r2SCAN's bands fitted to HSE06's (with spin-orbit coupling) gives Ga$_{2}$Cu$_{2}$Te$_{3}$S [C2] a band gap used in the calculation (HSE06 with spin-orbit coupling) of 1.30 eV.